Simulation summary

* an O vacancy near the interface of orthorhombic HfO2(100) on amorphous SiO2, 0.3 Å into the orthorhombic HfO2 from interface 1, at a site bonded to 2 Hf + 1 Si: HSE06 (remark: one site in one model; this method missed its lab check) one third of the trace of the 29Si hyperfine tensor A, atom with the most spin, charge state -1 9.9 MHz
* interstitial H near the interface of SiO2 on 4H-SiC(11-20), 2.2 Å into the amorphous SiO2 from interface 1, bonded to 1 O at charge +1, bonded to 1 O at charge -1: HSE06 (remark: one site in one model; the defect moves or rebonds away from this site; the H stays a proton, with its electrons on the stack's own atoms; this method missed its lab check) one third of the trace of the 29Si hyperfine tensor A, atom with the most spin, charge state 0 -820.9 MHz
* an N vacancy with added O near the interface of Si3N4 on the polar faces of GaN, 1.4 Å into the amorphous Si3N4 from interface 2, the N face, (000-1), of GaN against Si3N4: HSE06 (remark: one site in one model; this method missed its lab check) one third of the trace of the 29Si hyperfine tensor A, atom with the most spin, charge state 0 -904.7 MHz
* an O vacancy near the interface of Hf0.5Zr0.5O2/SiO2 on Si(001), 2.6 Å into the amorphous SiO2 from interface 4, the lower (001) face of Si against SiO2, at a site bonded to 2 Si: HSE06 (remark: one site in one model; this method missed its lab check) one third of the trace of the 29Si hyperfine tensor A, atom with the most spin, charge state +1 -1268.1 MHz